{"formula": "monoclinic GaAl2GdO6", "sg": "Cm", "xc": "MACE-MPA-0 (machine-learned potential)", "remark": "doubtful: the cell and its end members may not have kept one structure", "energy of mixing from AlGaO3 and GdAlO3 in the C2/m structure [meV/atom]": 83.66}